{"formula": "Th6Si2PTe3", "sg": "C2/m, #12", "xc": "r2SCAN+rVV10", "Th–P nearest-neighbor distance [Å]": 2.88, "Th–Si nearest-neighbor distance [Å]": 2.91, "Th–Te nearest-neighbor distance [Å]": 3.26}
{"formula": "Y2Pd4GaSi3", "sg": "P-4m2, #115", "xc": "r2SCAN", "Pd–Si nearest-neighbor distance [Å]": 2.37, "Pd–Ga nearest-neighbor distance [Å]": 2.48, "Y–Pd nearest-neighbor distance [Å]": 3.15}
{"formula": "Rb3Ce3PaTe8", "sg": "R-3m, #166", "xc": "r2SCAN+rVV10", "Pa–Te nearest-neighbor distance [Å]": 3.12, "Ce–Te nearest-neighbor distance [Å]": 3.20, "Rb–Te nearest-neighbor distance [Å]": 3.64}
{"formula": "V3RuRh6", "sg": "P21/m", "xc": "r2SCAN", "V–Rh nearest-neighbor distance [Å]": 2.59, "V–Ru nearest-neighbor distance [Å]": 2.62, "smallest rhodium–rhodium separation d_min [Å]": 2.64}
{"formula": "K3CeSc3Se8", "sg": "R-3m", "xc": "r2SCAN+rVV10", "Sc–Se nearest-neighbor distance [Å]": 2.72, "Ce–Se nearest-neighbor distance [Å]": 2.84, "K–Se nearest-neighbor distance [Å]": 3.26}
{"formula": "NaAuThSe3", "sg": "Cmcm, #63", "xc": "r2SCAN+rVV10", "Au–Se nearest-neighbor distance [Å]": 2.58, "Th–Se nearest-neighbor distance [Å]": 2.93, "Na–Se nearest-neighbor distance [Å]": 3.10}
{"formula": "Sr5Mg4Ga4", "sg": "I4/m, #87", "xc": "r2SCAN", "Mg–Ga nearest-neighbor distance [Å]": 2.84, "Sr–Ga nearest-neighbor distance [Å]": 3.33}
{"formula": "Sc2CBr2", "sg": "P-3m1", "xc": "r2SCAN+rVV10", "Sc–C nearest-neighbor distance [Å]": 2.36, "Sc–Br nearest-neighbor distance [Å]": 2.72}
{"formula": "Sr2ScHO3", "sg": "P4/nmm, #129", "xc": "r2SCAN", "Sc–O nearest-neighbor distance [Å]": 1.99, "Sr–O nearest-neighbor distance [Å]": 2.40, "Sc–H nearest-neighbor distance [Å]": 2.51}
{"formula": "Mn2PdAu2", "sg": "C2/m", "xc": "r2SCAN", "Mn–Pd nearest-neighbor distance [Å]": 2.72, "Mn–Au nearest-neighbor distance [Å]": 2.74}
{"formula": "Sc10Ga3Ge3", "sg": "P-62m, #189", "xc": "r2SCAN", "Sc–Ge nearest-neighbor distance [Å]": 2.75, "Sc–Ga nearest-neighbor distance [Å]": 2.76}
{"formula": "SrTcO3", "sg": "Imma", "xc": "r2SCAN", "Tc–O nearest-neighbor distance [Å]": 1.99, "Sr–O nearest-neighbor distance [Å]": 2.53}
{"formula": "RbK3Sb2O5", "sg": "Cm", "xc": "r2SCAN", "Sb–O nearest-neighbor distance [Å]": 1.91, "K–O nearest-neighbor distance [Å]": 2.60, "Rb–O nearest-neighbor distance [Å]": 2.91}
{"formula": "La4InBiO", "sg": "Cmcm, #63", "xc": "r2SCAN+rVV10", "La–O nearest-neighbor distance [Å]": 2.35, "La–In nearest-neighbor distance [Å]": 3.26, "La–Bi nearest-neighbor distance [Å]": 3.42}
{"formula": "C15H30O4", "sg": "P1, #1", "xc": "r2SCAN+rVV10", "H–O nearest-neighbor distance [Å]": 0.97, "C–H nearest-neighbor distance [Å]": 1.09, "C–O nearest-neighbor distance [Å]": 1.42}
{"formula": "C16H18CdN12O2S2", "sg": "P-1, #2", "xc": "r2SCAN+rVV10", "O–H nearest-neighbor distance [Å]": 0.98, "N–H nearest-neighbor distance [Å]": 1.01, "C–H nearest-neighbor distance [Å]": 1.08, "C–N nearest-neighbor distance [Å]": 1.18, "C–S nearest-neighbor distance [Å]": 1.63, "Cd–N nearest-neighbor distance [Å]": 2.28}
{"formula": "CsK2In3Br6", "sg": "C2/m, #12", "xc": "r2SCAN+rVV10", "In–Br nearest-neighbor distance [Å]": 2.92, "K–Br nearest-neighbor distance [Å]": 3.22, "Cs–Br nearest-neighbor distance [Å]": 3.52}
{"formula": "V6MnFe", "sg": "P4/mmm, #123", "xc": "r2SCAN", "V–Mn nearest-neighbor distance [Å]": 2.54, "smallest vanadium–vanadium separation d_min [Å]": 2.54, "V–Fe nearest-neighbor distance [Å]": 2.55}
{"formula": "C34H32Cl4CuN6O2", "sg": "P-1, #2", "xc": "r2SCAN+rVV10", "H–C nearest-neighbor distance [Å]": 1.08, "smallest nitrogen–nitrogen separation d_min [Å]": 1.31, "N–C nearest-neighbor distance [Å]": 1.35, "smallest carbon–carbon separation d_min [Å]": 1.37, "C–O nearest-neighbor distance [Å]": 1.42, "C–Cl nearest-neighbor distance [Å]": 1.74}
{"formula": "C11H12N4O3S", "sg": "P-1, #2", "xc": "r2SCAN+rVV10", "C–S nearest-neighbor distance [Å]": 1.77}
{"formula": "Rb5NaO2Se", "sg": "P4/mmm, #123", "xc": "r2SCAN+rVV10", "Na–O nearest-neighbor distance [Å]": 2.16, "Rb–O nearest-neighbor distance [Å]": 2.77, "Rb–Se nearest-neighbor distance [Å]": 3.57}
{"formula": "Pd8Cu2Ag", "sg": "C2/m, #12", "xc": "r2SCAN", "Pd–Cu nearest-neighbor distance [Å]": 2.64, "smallest palladium–palladium separation d_min [Å]": 2.67, "Pd–Ag nearest-neighbor distance [Å]": 2.77}
{"formula": "Zn3As2", "sg": "P42/nmc, #137", "xc": "r2SCAN", "Zn–As nearest-neighbor distance [Å]": 2.41}
{"formula": "Nb6Sn5", "sg": "Immm, #71", "xc": "r2SCAN", "smallest niobium–niobium separation d_min [Å]": 2.72, "smallest tin–tin separation d_min [Å]": 2.77, "Nb–Sn nearest-neighbor distance [Å]": 2.82}